* BaLaFeTaO<sub>6</sub> in Cm, No. 8: r2SCAN formation energy from the elements -3.04 eV atom⁻¹
* Hf-Fe-Al compound Hf<sub>5</sub>Fe<sub>4</sub>Al in P4/mmm, No. 123: MACE-MPA-0 (machine-learned potential) formation energy from the elements -0.31 eV atom⁻¹
* Y-Zr compound YZr<sub>8</sub> in P6/mmm, No. 191: MACE-MPA-0 (machine-learned potential) formation energy from the elements 0.05 eV atom⁻¹
* CCl<sub>3</sub>F<sub>3</sub>Pb in C2/m, No. 12: PET-MAD-S 1.6+D3(BJ) (machine-learned potential) formation energy from the elements -1.22 eV atom⁻¹
* TiRuRhTl in F-43m: HSE06 formation energy from the elements -0.49 eV atom⁻¹
* molybdenum chromium carbide (MoCr<sub>2</sub>C) in Cmcm, No. 63: SCAN (remark: doubtful: it includes the strain energy of another functional's geometry) formation energy from the elements -0.03 eV atom⁻¹
* Ca-Cu-Ga compound Ca<sub>2</sub>Cu<sub>3</sub>Ga in R-3m, No. 166: LDA formation energy from the elements -0.23 eV atom⁻¹
* strontium indium oxide (Sr<sub>6</sub>In<sub>2</sub>O) in Fm-3m, No. 225: HSE06 formation energy from the elements -0.79 eV atom⁻¹